Computed values

r²SCAN+rVV10 with the gap of HSE06, with independent particles predicts that the yttrium gold antimonide Y3Au3Sb4 in #220 (gap: HSE06) has a thickness for an optical density of 3 at 193 nm of 59 nm, a film's refractive index n at 193 nm of 1.34 and a film's extinction coefficient k at 193 nm of 1.86.
Boltzmann equation in the hybrid HSE06, with Cu's mass set to 107.9 gives CuNi2TeO6 in #1 (temperature: 300, mass of: Cu, mass: 107.9) a mean width of the phonons, as a share of their frequency, at 300 K by the Boltzmann equation in HSE06, with one element's mass changed of 1.86 %, a share of the lattice thermal conductivity that is tunnelling between modes at 300 K by the Boltzmann equation in HSE06, with one element's mass changed of 3.34 %, a share of the heat-carrying phonons' scattering that is by four-phonon collisions at 300 K by the Boltzmann equation in HSE06, with one element's mass changed of 6.8 % and a free path beyond which half of the heat is carried at 300 K by the Boltzmann equation in HSE06, with one element's mass changed of 49.0 nm.
r²SCAN gives Ca2CuGe2 in C2/m a bulk modulus of 61 GPa.
r²SCAN predicts that the cobalt ruthenium sulfide CoRuS4 in #14 has a density of 5.47 g/cm³, an energy above competing phases of 15 meV/atom, a cohesive energy of 4.37 eV/atom and a states at Fermi level of 0.18 per eV per atom.
r²SCAN predicts that intermetallic Fe5Sn in #164 has a volume of 13.1 Å³ per atom.
r²SCAN+rVV10 gives Al2BiAs in I-42d a volume of 26.8 Å³ per atom.
r²SCAN predicts that AsN9 in #14 has a density of 2.26 g/cm³, an energy above competing phases of 698 meV/atom and a cohesive energy of 3.91 eV/atom.
PET-MAD, anharmonic (SCPH), static frequency at 300 K, on a structure that the potential relaxed and DFT didn't predicts that Ti4Co7Si6 in Im-3m (temperature: 300) has a static frequency of the lowest optical mode at Γ at 300 K by SCPH in a learned potential of 72 cm⁻¹.
r²SCAN predicts that intermetallic Fe8Co2Ga in #12 has a computed band gap of 0.00 eV.
r²SCAN gives FeAs2O6 in P-31m a bulk modulus of 167 GPa.
r²SCAN gives the (1 5 1) surface of scandium germanide Sc3Ge7 in #65 a surface energy of 0.88 J/m².
the bands' velocities (r²SCAN, with PBEsol's spin-orbit correction) predicts that intermetallic HfCu2 in #139 (spin-orbit: if heavy) has a plasma energy in r2SCAN, with any correction for spin-orbit coupling of 2.99 eV.
r²SCAN gives Y6UO12 in R-3 a density of 5.98 g/cm³, an energy above competing phases of -24 meV/atom and a cohesive energy of 7.22 eV/atom.
a thermal average over PBEsol's bands (fitted to HSE06's, with spin-orbit coupling) gives SrSn3S4 in R3m (carriers: holes) a holes' conductivity mass on HSE06's bands of 0.343 mₑ.
r²SCAN gives the palladium telluride Pd13Te2 in #12 a width of the hyperbolic range of photon energy of 0.00 eV, a chroma C* of 5.9, a lightness L* of 84, a redness a* of 0.00, a yellowness b* of 6 and a least plasma energy over polarisations of 2.95 eV.
r²SCAN predicts that the yttrium scandium sulfide YSc4S6 in #63 has a volume of 19.3 Å³ per atom.